Simulation summary

theta-Al2O3 (C2/m), (001) surface, 10.9 Å film
functional: HSE06
ionization potential: 7.77 eV

Zn2PI (R3m), (11-20) slab, slab thickness = 4.0 Å
functional: HSE06@PBE
ionization potential: 6.45 eV

GaAl2Sb3 (Imm2), (010) surface, 13.0 Å film
functional: r2SCAN
ionization potential: 4.92 eV

Ga3As2Sb (Imm2), (010) slab, slab thickness = 18.5 Å
functional: PBE
ionization potential: 4.53 eV

ZnPTe3 (C2/m), sheet, 1 layer
functional: optB88-vdW
ionization potential: 5.11 eV

gallium aluminum phosphide Ga4AlP5 (Imm2), (100) slab, slab thickness = 7.8 Å
functional: HSE06@PBE
ionization potential: 5.90 eV

orthorhombic ZnSiN2, (100) slab, slab thickness = 10.5 Å
functional: HSE06@PBE
ionization potential: 6.54 eV

tungsten molybdenum sulfide WMo3S8 (Cm), nanosheet, 2 layers thick
functional: PBE+D3(BJ)
remark: doubtful
ionization potential: 5.32 eV

CsBrF (I4/mmm), (110) slab, slab thickness = 6.1 Å
functional: PBEsol
ionization potential: 5.59 eV

chalcopyrite ZnGeAs2 (I-42d), (110) surface, 7.9 Å film
functional: LDA
ionization potential: 5.09 eV

chalcopyrite InAgSe2, (110) slab, slab thickness = 12.9 Å
functional: PBE
ionization potential: 5.56 eV

Cu3In2AlO6, (100) film, about 14 Å thick (on the ordered crystal's own axes)
functional: PBE
ionization potential: 5.88 eV

Nb3N5 (Cmcm), (001) surface, 15.5 Å film
functional: PBE
ionization potential: 4.75 eV

titanium tin sulfide TiSnS4 (Imma), (110) slab, slab thickness = 10.2 Å
functional: PBE
ionization potential: 6.27 eV

SiH (P-3m1), nanosheet, 1-layer
functional: PBEsol+D3
ionization potential: 5.05 eV

potassium sodium selenide KNaSe (F-43m), (110) slab, slab thickness = 12.9 Å
functional: PBEsol
ionization potential: 3.99 eV

In3PSb2 (P3m1), (11-20) slab, slab thickness = 9.1 Å
functional: PBE
ionization potential: 4.76 eV

orthorhombic perovskite ZrSrO3 (Pnma), (001) slab, slab thickness = 11.5 Å
functional: PBEsol
ionization potential: 5.84 eV

anhydrite (CaSO4) (Cmcm), (001) slab, slab thickness = 10.5 Å
functional: r2SCAN+D3(BJ)
ionization potential: 7.46 eV

calcium lead fluoride Ca2PbF6 (P-3m1), (10-10) slab, slab thickness = 7.0 Å
functional: PBE
ionization potential: 6.98 eV

Pb3SSe2 (Immm), (001) slab, slab thickness = 13.0 Å
functional: r2SCAN
ionization potential: 4.89 eV

TiZrN2I2 (Pmm2), nanosheet, 1-layer
functional: PBE+D3(BJ)
remark: doubtful
ionization potential: 5.49 eV

KH (Fm-3m), (001) surface, 22.4 Å film
functional: optB88-vdW
ionization potential: 3.81 eV

Te5Se (P2), (100) slab, slab thickness = 11.6 Å
functional: PBEsol+D3(BJ)
ionization potential: 4.91 eV